Simulation summary

A substitutional Li impurity at the Zn site (site 2 of 2) in hexagonal CaZn (P6₃/mmc) (on 1 of 16 sublattice sites) was studied in HSE06 hybrid DFT, where its substitution energy E_sub equals 0.56 eV.
Within r2SCAN+SOC, a substitutional Ga impurity at the In site in tetragonal Th₂Pd₂In (P4/mbm) (on 1 of 6 sublattice sites) is found to have a substitution energy E_sub of 0.23 eV.
Within MACE-MPA-0 (machine-learned potential), a substitutional Sn impurity at the Pb site in cubic K₂Pb₂O₃ (I2₁3) (on 1 of 8 sublattice sites) is found to have a substitution energy E_sub of -0.71 eV.
Within DFT (PBEsol), a substitutional Zn impurity at the Si site (site 1 of 2) in orthorhombic Nb₂IrPdSi₂ (Pmc2₁) (on 1 of 8 sublattice sites) is found to have a substitution energy E_sub of 1.73 eV.
Within DFT (PBEsol), Al substituting for Fe in Ba3Fe2SnO9 (P4/mmm) (1 in 4) is found to have a substitution energy E_sub of -3.49 eV.
Within DFT (PBEsol), a substitutional Ni impurity at the Ag site in tetragonal AgAlTe₂ (I4̄2d) (on 1 of 8 sublattice sites) is found to have a substitution energy E_sub of 0.83 eV.
Within PET-OMat-S (machine-learned potential), a substitutional Pt impurity at the Co site in monoclinic Nb₂CoSi₂ (C2/m) (on 1 of 6 sublattice sites) is found to have a substitution energy E_sub of 0.23 eV.
A substitutional Sb impurity at the Te site (next to 4 Hg) in tetragonal Hg₂ZnTe₃ (I4̄m2) (on 1 of 15 sublattice sites) was studied in DFT-LDA (remark: doubtful: it includes the strain energy of another functional's geometry), where its substitution energy E_sub equals 0.89 eV.